Computed values

When a neutral Cu-on-S antisite in CuS2 (R-3m) (24-atom cell) is calculated with DFT-r2SCAN, the electronic density of states near the Fermi level (within about 0.4 eV) is 0.392 states/eV per atom.

We ran DFT (LDA) on tetragonal Zn4CdIn3Ga4 (I4mm, tetragonal) and found that its electronic density of states near the Fermi level (within about 0.4 eV) is 0.392 states/eV per atom.

When orthorhombic Cu2FeGe3 (Cmmm, orthorhombic) is calculated with DFT-r2SCAN, the electronic density of states near the Fermi level (within about 0.4 eV) is 0.475 states/eV per atom, the spin polarization around the Fermi energy is -15.01 % and the largest single-site spin moment (m_max) is 1.968 Bohr magnetons.

We ran DFT-PBEsol on a neutral Mg vacancy (10-fold site) in Mg6AuBi2 (P-62m) (27-atom cell) and found that its electronic density of states near the Fermi level (within about 0.4 eV) is 0.353 states/eV per atom.

We ran DFT (LDA) on Ta2AlC MAX phase (P63/mmc, hexagonal) and found that its electronic density of states near the Fermi level (within about 0.4 eV) is 0.314 states/eV per atom.

When triclinic HfZrVTe2Se4 (P1, triclinic) is calculated with r2SCAN+D3(BJ), the electronic density of states near the Fermi level (within about 0.4 eV) is 0.402 states/eV per atom, the spin polarization around the Fermi energy is 59.81 %, the largest single-site spin moment (m_max) is 1.639 Bohr magnetons and the HfZrVTe6–HfZrVSe6 mixing energy (R3 endmembers as reference) is 7.648 meV per atom.

When the point defect Ca_{Pt} in orthorhombic WPt2 (Immm, orthorhombic) (25% Ca doping) is calculated with LAK, the electronic density of states near the Fermi level (within about 0.4 eV) is 0.718 states/eV per atom.

When the point defect Mn_{Ni} in hexagonal CaYNi2As2 (P63/mmc, hexagonal) (1/12 substitution) is calculated with DFT-PBEsol, the electronic density of states near the Fermi level (within about 0.4 eV) is 0.541 states/eV per atom, the spin polarization around the Fermi energy is -4.02 %, the net spin magnetisation per cell is 3.942 Bohr magnetons and the largest single-site spin moment (m_max) is 3.110 Bohr magnetons.

We ran HISS on trigonal Sr3Pd4Bi2Sb2 (P-3m1, trigonal) and found that its electronic density of states near the Fermi level (within about 0.4 eV) is 0.249 states/eV per atom.

We ran DFT-PBEsol on the point defect Li_{Ag} (site 1 of 4) in orthorhombic Ba3Ag8 (Immm, orthorhombic) (1/24 substitution) (remark: doubtful: it relaxed to a cell whose proportions differ from the given one's by over 8%) and found that its electronic density of states near the Fermi level (within about 0.4 eV) is 0.394 states/eV per atom.

We ran optB86b-vdW on trigonal Mg3CuAl3Ge2 (P31m, trigonal) and found that its electronic density of states near the Fermi level (within about 0.4 eV) is 0.271 states/eV per atom.

We ran WC on the neutral point defect Ru_{Ti} (site 1 of 4) in monoclinic Ti4RuNi3Si4 (Pm, monoclinic) (supercell size: 24 atoms) and found that its electronic density of states near the Fermi level (within about 0.4 eV) is 0.679 states/eV per atom.

We ran DFT-HSE06 on the neutral point defect Ni_{Co} (next to 5 Co, 3 Ge, 3 Ni and 2 Si) in orthorhombic Co3NiSiGe (Pmn21, orthorhombic) (supercell size: 24 atoms) and found that its electronic density of states near the Fermi level (within about 0.4 eV) is 0.228 states/eV per atom, its spin polarization around the Fermi energy is -0.53 %, its net spin magnetisation per cell is 14.85 Bohr magnetons and its largest single-site spin moment (m_max) is 1.705 Bohr magnetons.

We ran AM05 on the point defect As_{Si} in orthorhombic HfWSi (Pnma, orthorhombic) (1/8 substitution) and found that its electronic density of states near the Fermi level (within about 0.4 eV) is 0.439 states/eV per atom.

We ran DFT-PBEsol on Ta2Pd9Te (P4/mmm) and found that its electronic density of states near the Fermi level (within about 0.4 eV) is 0.490 states/eV per atom.

We ran DFT-r2SCAN on the neutral point defect H_{i} in tetragonal Co2AuTe4 (I41/amd, tetragonal) (supercell size: 28 atoms) and found that its electronic density of states near the Fermi level (within about 0.4 eV) is 0.313 states/eV per atom.

We ran DFT-r2SCAN on monoclinic ordered Cs0.5K0.5PbBi (Cm, monoclinic) and found that its electronic density of states near the Fermi level (within about 0.4 eV) is 0.100 states/eV per atom.

When Ge substituting for Si in B20 NiSi (P213) (1 in 16) is calculated with DFT-HSE06, the electronic density of states near the Fermi level (within about 0.4 eV) is 0.253 states/eV per atom.

We ran DFT-HSE06 on the point defect O_{N} in monoclinic Hf5Zr2N2 (C2/m, monoclinic) (1/8 substitution) and found that its electronic density of states near the Fermi level (within about 0.4 eV) is 0.638 states/eV per atom.

We ran DFT-HSE06 on the point defect Ge_{Sn} (8-fold site) in tetragonal Sr2AgSn5 (I4mm, tetragonal) (1/20 substitution) and found that its electronic density of states near the Fermi level (within about 0.4 eV) is 0.345 states/eV per atom.

We ran AM05 on a neutral Al-on-Ir antisite in RuIrNi2Al4 (R-3m) (32-atom cell) and found that its electronic density of states near the Fermi level (within about 0.4 eV) is 0.456 states/eV per atom.

We ran DFT-PBEsol on Sr2SnBiO6 (Fm-3m) and found that its electronic density of states near the Fermi level (within about 0.4 eV) is 0.103 states/eV per atom and its ω_max(Γ) of the simulation cell is 699.2 cm⁻¹.

We ran DFT-HSE06 on the point defect Ni_{Pt} in tetragonal Y2Pt2Sn (P4/mbm, tetragonal) (1/12 substitution) and found that its electronic density of states near the Fermi level (within about 0.4 eV) is 0.378 states/eV per atom.

We ran DFT-PBEsol on the point defect Li_{Ag} in orthorhombic Mg3Ag2Ga9 (Immm, orthorhombic) (16.7% Li doping) and found that its electronic density of states near the Fermi level (within about 0.4 eV) is 0.311 states/eV per atom.